* RhCu2Al4 (I4/mmm): PBEsol (remark: without LO-TO splitting) top optical phonon 368 cm⁻¹
* BaPtCu4 (P-6m2): PBEsol computed band gap 0.00 eV
* VW (Fd-3m): SOGGA11 density of states within about 0.2 eV of the Fermi level 0.990 states/eV per atom, mean Fermi velocity 4.733 10⁵ m/s, energy relative to the Cmmm structure -18.23 meV/atom
* Ru7Co (Fm-3m): PBEsol (remark: without LO-TO splitting) top optical phonon 218 cm⁻¹
* Zn3NF3 (Pm-3m): PBEsol (remark: without LO-TO splitting) top optical phonon 467 cm⁻¹
* Ca2IrGaN (P4/mmm): PBEsol volume 18.5 Å³ per atom
* KAuSeS (Pmc21): HSE06 computed band gap 1.83 eV
* BeHg4S4Se (R3m): PBEsol volume 23.7 Å³ per atom
* RbK4AuP2 (R-3m): r²SCAN volume 30.6 Å³ per atom
* Ir2CoNiCu2Al6 (I4mm): LDA (remark: doubtful: it includes the strain energy of another functional's geometry) energy of formation -0.64 eV per atom
* Ba2In6BiSb (Amm2): MS-B86bl (remark: doubtful: it includes the strain energy of another functional's geometry) energy of formation -0.38 eV per atom
* rock-salt InSe (Fm-3m), +3% uniaxial strain along [001], other dimensions held: HSE06 density of states within about 0.2 eV of the Fermi level 0.409 states/eV per atom, mean Fermi velocity 9.638 10⁵ m/s, energy relative to the unstrained cell 4.505 meV/atom, uniaxial stress, positive in tension 1.717 GPa